Simulation summary

In the lab, YNbO4 (M fergusonite (monoclinic), C2/c) shows a highest zone-centre phonon of 815 cm⁻¹ (powder, Raman-active modes only, Raman spectroscopy). When yttrium niobate (YNbO<sub>4</sub>) (Cmmm) is calculated with SevenNet-l3i5+D3(BJ) (machine-learned potential) (remark: without LO-TO splitting), the top zone-centre optical mode is 776 cm^-1. We ran PET-OMat-S (machine-learned potential) on CdSiPBi (I212121) (remark: without LO-TO splitting) and found that its top zone-centre optical mode is 393 cm^-1. When Al<sub>9</sub>Nb<sub>2</sub>Ti (Fmmm) is calculated with PET-MAD-S 1.6 (machine-learned potential), the polycrystalline shear wave velocity is 4.744 km/s and the elastic Debye temperature θ<sub>D</sub> is 621.3 K. When AgCu<sub>3</sub> (I4/mmm) is calculated with r²SCAN, the c-axis resistivity scaling figure of merit (ρ<sub>0λ</sub>) is 7.177 10⁻¹⁶ Ω m². When YLiS<sub>2</sub> (I4<sub>1</sub>/amd) is calculated with r²SCAN, the V/N is 20.5 A^3/atom. We ran rVV10 on 1T-SiTe2 (P-3m1) (+1.2% biaxial strain in the (0001) plane) and found that its electronic density of states near the Fermi level (within about 0.2 eV) is 0.557 states/eV per atom, its average Fermi velocity is 4.491 10⁵ m/s, its strain energy is 2.880 meV per atom and its mean in-plane stress (negative in compression) is 1.150 GPa. When Co<sub>2</sub>MgP<sub>2</sub> (I4/mmm) is calculated with HSE, the lowest q = 0 optical phonon frequency ν<sub>opt</sub> (minus sign if imaginary) is 182.4 cm^-1. We ran GGA-PBEsol on NbAu3 (R-3m) and found that its V/N is 17.4 A^3/atom. We ran HSE on Mg<sub>2</sub>BN<sub>2</sub>Cl (C2/c) and found that its theoretical min. direct gap is 5.256 eV. We ran DD-r²SCANH on HgCd<sub>4</sub>SSe<sub>4</sub> (R3m) ((0001) in-plane biaxial strain of +0.8%) and found that its theoretical band gap is 1.14 eV. We ran r²SCAN on thallium hexafluorophosphate (TlPF<sub>6</sub>) (R-3m) ((0001) in-plane biaxial strain of +1.6%) (remark: without LO-TO splitting) and found that its top zone-centre optical mode is 796 cm^-1. We ran r²SCAN on Pt<sub>3</sub>Ti<sub>2</sub> (C2/m) and found that its V/N is 15.4 A^3/atom.